1. Cu4OS [P-43m], (110) facet, 9.6 Å film: SevenNet-0 (machine-learned potential) specific surface energy 0.3 J/m2